According to r2SCAN ΔSCF on r2SCAN+rVV10 geometries, a Sn atom (in C6H18N3Sn; bonded to 3 N, and to Ru of the surface) of reacted Sn(NMe2)4 (split into C6H18N3Sn (on Ru) and C2H6N (on Ru)) on clean Ru(0001) (coverage 0.99 per nm²) (remark: its lab check passed, but had no case like this; its calibration, in a metal, may not carry over; other products may be lower) has a core-level Sn 3d5/2 binding energy (from the Fermi level, calibrated to one measured line) of 485.63 eV.
At the HSE06 ΔSCF on r2SCAN+rVV10 geometries level, a surface O atom (bonded to Ga and In, and to Ga of the adsorbate; 0.3 Å below the adsorbate-free surface's top heavy atom) beside intact adsorbed GaCl3 on pristine am-InGaZnO4 surface (coverage 0.86 per nm²) (remark: its lab check passed, but had no case like this; one small patch, and a learned potential made the glass; partly dissociated, with a bond stretched by over 18%) shows a core-level O 1s binding energy (from the vacuum level of the adsorbate-free surface, calibrated to one measured line) of 536.39 eV and a core-level O 1s binding-energy shift (relative to the substrate's own line) of 0.35 eV.
According to harmonic free energies on RPBE//rev-vdW-DF2, an adlayer of atomic H on Al-terminated NiAl(100) (1.0 nm² cell) (remark: not checked against measurements; rough, and ignores reactions) has an equilibrium coverage (200 °C, under 10 Pa of H2) of 0.0 per nm², an equilibrium coverage (300 °C, under 10 Pa of H2) of 0.0 per nm² and an equilibrium coverage (400 °C, under 10 Pa of H2) of 0.0 per nm².
According to DFT (r2SCAN), a free-standing 1.15 nm thick (111) film of Al [Fm-3m] (5 atomic layers) has a density of states at the Fermi level of 0.405 states/(eV atom).
According to rev-vdW-DF2//r2SCAN+rVV10, XeF2/monolayer MoS2, freestanding (coverage 0.72 per nm², intact) (remark: not checked against measurements) has an adsorption energy (negative if bound) of -0.23 eV.
According to transition-state theory on optB88-vdW//r2SCAN+rVV10, the reaction Ru(tmm)(CO)3 → Ru(CO)3* + tmm* (Ru(tmm)(CO)3 = tricarbonyl(trimethylenemethane)ruthenium) at a full inhibitor layer of aniline (bound by aniline → C6H6N* + ½ H2; 5.4 per nm²) on clean Cu(111) (1.48 nm² cell, gas at 10 Pa) (remark: not checked against measurements; a structure isn't fully relaxed; a surface atom is drawn up, over an unknown barrier; from a constrained structure, not a true saddle; its electronic state is in doubt; the final products' energy is unknown; with estimated vibrations) has a log10 of the net rate per site in s⁻¹, ignoring competing reactions (150 °C) of -34.4, a log10 of the net rate per site in s⁻¹, ignoring competing reactions (250 °C) of -27.9 and a log10 of the net rate per site in s⁻¹, ignoring competing reactions (350 °C) of -23.5.
According to HSE06 at r2SCAN's lattice, a Zn–B defect pair (ZnGa–BGa) in α-GaN (charge -1, C1 symmetry, local vibrational mode: the highest of 8) has a harmonic wavenumber of 814 cm-1.
According to r2SCAN+rVV10, the reaction Zn* + 2 F* + 2 HCOOH(g) → Zn vacancy + Zn(HCOO)2(g) + 2 HF(g) at a top Zn atom (originally bonded to 4 F and 1 O) on fluorinated ZnO(10-10) in the wurtzite structure, 11.9×10¹⁴ F/cm² (1.34 nm² cell) (remark: this method missed its lab check on which materials etch; the surface is metastable, as it has a lower form) has an overall reaction energy per atom removed of 2.24 eV.